## amorphous InGaZnO4, Zn atom (neighbours O at 1.90, 1.92 and 2.01 Å; nearest metal In at 2.95 Å; 1.65 Å from the defect) with the most spin in its sphere at an O vacancy with one H 3.5 Å away (charge 0; as H on metal; the missing O was bonded to 1 In, 1 Ga and 2 Zn; the metals nearest to the vacant site are Zn at 1.6 Å, Ga at 2.1 Å, Zn at 2.2 Å, Zn at 2.2 Å and Zn at 3.6 Å)
HSE06 on r²SCAN geometries results
remark: not checked against measurements; a learned potential made the glass; the isotropic part lacks core polarization; this form is never the stable one in HSE06
isotropic ⁶⁷Zn hyperfine coupling: 129 MHz
principal ⁶⁷Zn hyperfine value (smallest in size): 120 MHz
principal ⁶⁷Zn hyperfine value (middle in size): 123 MHz
principal ⁶⁷Zn hyperfine value (largest in size): 145 MHz

## C (Fd-3m), Mg on C's site next to O on C's site, charge +2, spin 1, about C3v symmetry
DD-PBE0 on HSE06 geometries results
net spin on all the C atoms: 1.87 electrons
net spin on all the Mg atoms: 0.13 electrons
net spin on all the O atoms: 0.00 electrons